First-principles data

- AgCuAs2Se2 (Pmn21): PET-OMat-S (machine-learned potential) modulus of rigidity (Hill average) 14.17 GPa, isotropic Young's modulus in the Voigt–Reuss–Hill (VRH) scheme 38.92 GPa
- trigonal Se (P3221), +1.6% biaxial strain in the (0001) plane: PBE+D3(BJ) cell parameter a 4.124 Å, lattice constant c 5.092 Å, crystallographic density D_x 5.245 g/cm³, average distance from each atom to its closest neighbor 2.437 Å, minimum distance from Se to its nearest neighbors 2.437 Å, d_max from Se to its first coordination shell 2.437 Å; vs observed: unstrained Se (hexagonal (gray, γ), P3121): a = 4.35, c = 4.96 Å (291 K); unstrained Se (hexagonal, P3121): density 4.8 g/cm³ (300 K)